DFT results

compound & symmetry & system & method & remark & result \\
\hline
CrIrAl2(110) surface & Fm-3m & 6.4 Å slab & BEEF-vdW & - & WF 4.98 eV \\
Sr2TcO4(001) surface & I4/mmm & 6.4 Å slab & DFT-LDA & - & WF 2.32 eV \\
NbPd3Au5 & Imm2 & - & r²SCAN & - & heat of formation -0.16 eV atom⁻¹ \\
Li2UN2(11-20) surface & P-3m1 & 3.4 Å slab & HSE & - & maximum site-projected spin moment 1.257 μB \\
GdFeSi & P4/nmm & neutral native Fe interstitial (Fe_i), 24-atom simulation cell & GGA-PBEsol & - & maximum host-atom displacement Δr_max 0.261 Å \\
Y2PdCuAl4 & Amm2 & Zn replacing Al (ZnAl) (12-fold site), 1 out of 16 & HSE & - & DOS within ~0.4 eV of EF 0.277 states/eV per atom \\
Ba3Sr3Ca & P63/m & - & GGA-PBEsol & - & computed VBM–CBM gap 0.00 eV \\
Hf6ZnSn2 & - & thin film exposing the (10-10) face, ~13 Å thick, indexed on the ordered crystal's axes & GGA-PBEsol & - & lattice parameter along the a axis 3.700 Å; b-axis lattice constant 7.629 Å; mean distance to the closest neighbouring atom 2.805 Å; height difference Δz between the highest and lowest atoms 11.34 Å \\
Ni6Cu5Al(001) surface & Immm & 16.0 Å slab & HSE & - & WF 4.69 eV \\
InGa2Al4N7 & R3m & C replacing N (CN) (site 5 of 7), 1 out of 21 & MACE-MPA-0 (machine-learned potential) & - & energy of substitution 2.83 eV \\
Ta4Te5Se & Pm & - & GGA-PBEsol & doubtful: the cells may differ in a second way, such as a distortion that only some of them made, so their differences needn't come from the stated change & alloy formation enthalpy from the P21/m parent compounds Ta2Se3 and Ta2Te3 -15.68 meV/atom \\
Pt4AuCu & P4/mmm & neutral vacancy on the Au sublattice (VAu), 24-atom simulation cell & r²SCAN+SOC & - & DOS within ~0.4 eV of EF 1.000 states/eV per atom \\